Simulation summary

Compound & Symmetry & Case & Method & Remark & Result \\
\hline
Zn-Zr co-doped h-BN-like AlN (8.33% Zn, 8.33% Zr of cation sites), constrained to be planar & - & clamped to the wurtzite phase's (0001) plane at -2% biaxial strain, one quasi-random Al40Zn4Zr4N48 cell & HSE06 on r2SCAN+rVV10 geometries & not checked against measurements & valence-band edge referenced to that of the wurtzite film, with anion-site alignment 1.09 eV; ΔE$_{c}$ (conduction-band edge minus that of the wurtzite film, anion-referenced) 0.51 eV \\
amorphous InGaZnO_x (In/Ga/Zn molar ratio 5/1/6) & - & Zn atom (neighbours O at 1.94, 2.01 and 2.10 Å; H at 1.58 Å; nearest metal Zn at 2.73 Å; 1.58 Å from the defect) at interstitial H (charge -1; as H on metal; nearest metals Zn at 1.6 Å, In at 2.6 Å, Zn at 2.7 Å, Ga at 3.1 Å and Zn at 3.1 Å) & r²SCAN & such values missed their lab check; a learned potential made the glass; usually not the lowest form at this charge; includes a lasting rearrangement of the glass & ⁶⁷Zn quadrupolar coupling constant C_Q -23.4 MHz; η$_{Q}$ 0.80 \\
bare (100) surface of TiN & - & ordered monolayer of the thiol C8H18S (R-SH → RS* + ½ H2, R = octyl) & rev-vdW-DF2 & this kind of calculation missed its lab check & surface coverage that minimizes the energy per molecule (out of 3.2, 3.74 and 4.48) 3.20 molecules/nm² \\
bare GaP(110) slab & - & etch step *PH2 + *PH → *P + PH3(g) (PH3 forming from PH2 and a neighbouring PH; once the site has reacted with 3 HBr), 1.25 nm² cell & r2SCAN+rVV10 & its k-points omit Γ, so the gap may be too wide; the product's form varies between like surfaces & top of the slab's occupied states relative to vacuum at the end of the step, with any evolved gas removed -6.44 eV; bottom of the slab's unoccupied states relative to vacuum at the end of the step, with any evolved gas removed -4.86 eV \\
ZrSiO$_{4}$ & I4$_{1}$/amd & Ca at the Si position (CaSi) & r²SCAN & this charge state isn't settled & net atomic charge of Ca from Bader analysis, defect charge state +4 1.55 e; net atomic charge of Ca from Bader analysis, defect charge state +3 1.56 e; net atomic charge of Ca from Bader analysis, defect charge state +2 1.51 e; net atomic charge of Ca from Bader analysis, defect charge state +1 1.53 e; net atomic charge of Ca from Bader analysis, defect charge state -2 1.53 e \\
hydroxylated monoclinic ZrO2(-111), with 4.5 bridging OH per nm² & - & surface Zr atom (bonded to 6 O, and to F of the adsorbate; 1.5 Å below the adsorbate-free surface's top heavy atom) beside intact adsorbed ClF3, coverage 0.75 per nm² & HSE06 ΔSCF on r2SCAN+rVV10 geometries & its lab check passed, but had no case like this; its calibration, in a metal, may not carry over; at best metastable, as a reacted form is lower; less sure for a transition metal in a compound & Zr 3d5/2 BE (vs. E$_{vac}$ of the adsorbate-free surface, one-point calibration to experiment) 186.07 eV \\
β-Si$_{3}$N$_{4}$ (10-10) surface without adsorbates & - & C atom (in C2H3O2; bonded to 2 O and C) of reacted acetic acid (split into C2H3O2 (on Si) and H (on N)), coverage 0.76 per nm² & r2SCAN ΔSCF on r2SCAN+rVV10 geometries & its lab check passed, but had no case like this; other products may be lower; less sure, as electrons probably drifted into a level that the hole pulls down & C 1s BE (vs. E$_{vac}$ of the adsorbate-free surface, one-point calibration to experiment) 294.67 eV \\
the reaction Rh(CH3)(PF3)2* → Rh(PF3)2* + CH3* on Rh(100) & - & - & harmonic transition-state theory on RPBE//rev-vdW-DF2 & a bond is so stretched that an adsorbate may be little more than its pieces; the barrier may be far too high, as the path may not begin at the reactant's lowest pose & log10 of the rate constant of the forward reaction in s⁻¹ at 200 °C 9.7; log10 of the rate constant of the forward reaction in s⁻¹ at 300 °C 10.3; log10 of the rate constant of the forward reaction in s⁻¹ at 400 °C 10.6 \\
aminated monoclinic HfO2(001), with 3.8 bridging NH2 and 3.8 bridging OH per nm² & - & Hf atom (in C8H25HfN4; bonded to 4 N, and to O and N of the surface) of reacted Hf(NMe2)4 (turned into C8H25HfN4 (with H from the slab, on N and O)), coverage 0.95 per nm² & HSE06 ΔSCF on r2SCAN+rVV10 geometries & not checked against measurements; the surface is metastable, as it has a lower form; other products may be lower; less sure for a transition metal in a compound & Hf 4f7/2 binding energy shift relative to Hf bonded to 4 N in gas-phase Hf(NMe2)4 -0.19 eV \\
amorphous oxide of In and Ga in the atomic ratio 1:2 & - & O atom (bonded to 3 In; 3.09 Å from the defect) at an O vacancy holding two H (charge +2; as one H on metal and a hydroxyl; the missing O was bonded to 1 In and 2 Ga; nearest metals Ga at 1.9 Å, In at 2.2 Å, Ga at 2.5 Å, Ga at 2.8 Å and Ga at 3.6 Å) & HSE06 on r2SCAN geometries & such values missed their lab check; a learned potential made the glass & C_Q(¹⁷O) 5.17 MHz \\
H-terminated Ge(100)-(2×1) (one H per dimer atom) & - & etch step (*Ge)2(*GeH)Ge(CH3) + H2O(g) → (*Ge)2Ge(CH3)(OH) + *GeH2 (H2O breaking the Ge-Ge dimer bond), 1.28 nm² cell & transition-state theory on r2SCAN+rVV10 & this method missed its lab check on barriers & decadic logarithm of the barrier-crossing frequency per vacant site in s⁻¹ from the gas at 1 Torr and 25 °C -17.4; decadic logarithm of the barrier-crossing frequency per vacant site in s⁻¹ from the gas at 1 Torr and 250 °C -8.9; decadic logarithm of the barrier-crossing frequency per vacant site in s⁻¹ from the gas at 1 Torr and 600 °C -4.2; log10(k/s⁻¹) for barrier crossing from the adsorbed state at 25 °C -11.6; log10(k/s⁻¹) for barrier crossing from the adsorbed state at 250 °C -1.9 \\
ordered AlSb$_{0.75}$As$_{0.25}$ & P-43m & Ni at the Al position (NiAl), an ordered alloy & DD-RSH-CAM & - & nearest-neighbor Ni-As distance (charge state 0) 2.49 Å; Δr(Ni) from the lattice site, q = 0 0.16 Å; nearest-neighbor Ni-As distance (charge state -1) 2.50 Å; Δr(Ni) from the lattice site, q = -1 0.13 Å \\